Computed values

Task: estimate the rev-vdW-DF2 result for Co(Me-amd)2 adsorbed on Si-terminated CoSi2(111) precovered with 2.7 N(CH3)2 per nm² (1.49 nm² cell, Me-amd: N,N'-dimethylacetamidinate) (remark: an adsorbed state may be short-lived).
Answer: maximum Co-N bond length within the adsorbate 2.27 Å